DFT results

We ran r2SCAN on MoN [P63/mmc] and found that its average on-site force constant of Mo is 318 N/m and its average on-site force constant of N is 222 N/m.
When Al(SO4)F [No. 15] is calculated with r2SCAN, the average on-site force constant of Al is 333 N/m, the average on-site force constant of S is 1323 N/m, the average on-site force constant of O is 416 N/m and the average on-site force constant of F is 186 N/m.
We ran r2SCAN on KCr5S8 [No. 12] and found that its average on-site force constant of K is 18 N/m, its average on-site force constant of Cr is 182 N/m and its average on-site force constant of S is 146 N/m.
When CrTi2S6 [No. 12] is calculated with r²SCAN+rVV10, the average on-site force constant of Cr is 153 N/m, the average on-site force constant of Ti is 144 N/m and the average on-site force constant of S is 132 N/m.
When VSF3 [No. 14] is calculated with r²SCAN+U, the average on-site force constant of V is 341 N/m, the average on-site force constant of S is 196 N/m and the average on-site force constant of F is 126 N/m.
We ran r2SCAN on AlNb(PO4)2(SO4) [Cc] and found that its average on-site force constant of Al is 290 N/m, its average on-site force constant of Nb is 611 N/m, its average on-site force constant of P is 1034 N/m, its average on-site force constant of S is 1286 N/m and its average on-site force constant of O is 389 N/m.
When orthorhombic GeS2 is calculated with r²SCAN+rVV10, the average on-site force constant of Ge is 267 N/m and the average on-site force constant of S is 155 N/m.
When Ba3Se2S [No. 164] is calculated with r²SCAN+rVV10, the average on-site force constant of Ba is 70 N/m, the average on-site force constant of Se is 61 N/m and the average on-site force constant of S is 57 N/m.
We ran r2SCAN on MgSi16O32 [No. 10] and found that its average on-site force constant of Mg is 9 N/m, its average on-site force constant of Si is 792 N/m and its average on-site force constant of O is 419 N/m.
When La2SnO5 [No. 62] is calculated with r2SCAN, the average on-site force constant of La is 191 N/m, the average on-site force constant of Sn is 376 N/m and the average on-site force constant of O is 154 N/m.
We ran r²SCAN+rVV10 on NbOBr2 [No. 5] and found that its average on-site force constant of Nb is 332 N/m, its average on-site force constant of O is 201 N/m and its average on-site force constant of Br is 99 N/m.
When SrEr2S4 [No. 62] is calculated with r2SCAN, the average on-site force constant of Sr is 67 N/m, the average on-site force constant of Er is 142 N/m and the average on-site force constant of S is 106 N/m.
We ran r2SCAN on Pr3WO6Cl3 [P63/m] and found that its average on-site force constant of Pr is 164 N/m, its average on-site force constant of W is 675 N/m, its average on-site force constant of O is 217 N/m and its average on-site force constant of Cl is 76 N/m.
When EuH2 [Pnma] is calculated with r2SCAN, the average on-site force constant of Eu is 103 N/m and the average on-site force constant of H is 42 N/m.
When Cs7Au5O2 [No. 71] is calculated with r2SCAN, the average on-site force constant of Cs is 27 N/m, the average on-site force constant of Au is 52 N/m and the average on-site force constant of O is 119 N/m.
When SrTiIrO6 [No. 149] is calculated with r2SCAN, the average on-site force constant of Sr is 92 N/m, the average on-site force constant of Ti is 254 N/m, the average on-site force constant of Ir is 725 N/m and the average on-site force constant of O is 211 N/m.
When SrDy2O4 [No. 62] is calculated with r2SCAN, the average on-site force constant of Sr is 116 N/m, the average on-site force constant of Dy is 249 N/m and the average on-site force constant of O is 146 N/m.
We ran r²SCAN+rVV10 on BaTb2S4 [No. 62] and found that its average on-site force constant of Ba is 78 N/m, its average on-site force constant of Tb is 137 N/m and its average on-site force constant of S is 101 N/m.
When Ge(SeO3)2 [P21/c] is calculated with r2SCAN, the average on-site force constant of Ge is 422 N/m, the average on-site force constant of Se is 520 N/m and the average on-site force constant of O is 264 N/m.
When Mg2Sn3O8 [P63mc] is calculated with r2SCAN, the average on-site force constant of Mg is 151 N/m, the average on-site force constant of Sn is 440 N/m and the average on-site force constant of O is 219 N/m.
When K2LiAlP2 [No. 72] is calculated with r2SCAN, the average on-site force constant of K is 36 N/m, the average on-site force constant of Li is 42 N/m, the average on-site force constant of Al is 152 N/m and the average on-site force constant of P is 114 N/m.
When DyCoSn2 [P-1] is calculated with r2SCAN, the average on-site force constant of Dy is 76 N/m, the average on-site force constant of Co is 121 N/m and the average on-site force constant of Sn is 130 N/m.
When Li2Pt(OH)6 [No. 147] is calculated with r²SCAN+rVV10, the average on-site force constant of Li is 51 N/m, the average on-site force constant of Pt is 777 N/m, the average on-site force constant of O is 401 N/m and the average on-site force constant of H is 266 N/m.
When GdCrO4 [I4122] is calculated with r²SCAN+U, the average on-site force constant of Gd is 195 N/m, the average on-site force constant of Cr is 725 N/m and the average on-site force constant of O is 224 N/m.